Simulation summary

transition-state theory on r2SCAN+rVV10 (no better than guessing on published processes) run on clean (0001) surface of ruthenium in comparison with amorphous HfO2 bearing 6.7 OH per square nanometer, initial uptake of MoO2Cl2 after the inhibitor 3-hexyne (100 Pa; a layer with a one-molecule gap in each cell wherever it stays), precursor at 10 Pa (remark: this method missed its lab check on sticking probabilities; first steps on ideal surfaces, not a film's selectivity; one patch of a glass that a learned potential made; the limits are for a further step that takes 1 s or no time; this approach missed its lab check on selectivity; uptake on Ru(0001) is rough) finished: lower limit of log10 of the uptake rate on Ru(0001) over that on HfO2 (550 °C) = -1.3, upper limit of log10 of the uptake rate on Ru(0001) over that on HfO2 (550 °C) = 0.0